Within DFT (r2SCAN), RhPtGe₄ (C2/c, monoclinic) is found to have a calculated energy band gap of 0.00 eV.

Within DFT (r2SCAN), HoFe₄Al₈ (I4/mmm, tetragonal) is found to have a real permittivity ε′ at 633 nm of 0.07 and an imaginary part of the dielectric constant at a wavelength of 633 nm of 18.

Within r²SCAN+U, Sr3Fe2O8 (R-3m) is found to have a total magnetic moment per atom of 0.00 Bohr magnetons per atom.

Zr₅Si₂As (I4/mcm, tetragonal) was studied in DFT (r2SCAN), where its reflectance at a wavelength of 450 nm equals 46 %, its reflectance at a wavelength of 550 nm equals 46 %, its reflectance at a wavelength of 633 nm equals 47 % and its reflectance at a wavelength of 650 nm equals 48 %.

Within r²SCAN+rVV10, Nb₃SIBr₃Cl₃ (P3m1, trigonal) is found to have an electric field gradient V_zz at Br of 17.7 ×10²¹ V/m², a (V_xx − V_yy)/V_zz at the Br site of 0.93, a magnitude of the Br quadrupole coupling constant of 132 MHz, a highest nuclear quadrupole resonance frequency of bromine of 75.0 MHz, an electric field gradient V_zz at Cl of -5.66 ×10²¹ V/m² and a (V_xx − V_yy)/V_zz at the Cl site of 0.24.

Within r²SCAN+rVV10, Ag₂Au₃S₃ (C2, monoclinic) is found to have a volume per atom of 21.9 Å3/atom.

Within r²SCAN+rVV10 shifted to the HSE06 gap, BaAg₂SiTe₂S₂ (C2, monoclinic) is found to have a static refractive index n(0) of 2.65, an optical dielectric constant of 7.02, a refractive index at a wavelength of 589 nm of 2.92, a Δn (long-wavelength limit) of 0.217, a birefringence Δn at 589 nm of 0.333 and a direct optical absorption onset E_onset at 1 μm⁻¹ of 2.30 eV.

Within DFT (r2SCAN), Ga₅Al₂ (P4/mbm, tetragonal) is found to have an interband contribution to ε_2 at 0.5 eV of 242, an interband contribution to ε_2 at 0.75 eV of 167, an interband contribution to ε_2 at 1 eV of 92, an interband contribution to ε_2 at 1.25 eV of 57, an interband contribution to ε_2 at 1.5 eV of 41 and an interband contribution to ε_2 at 2 eV of 20.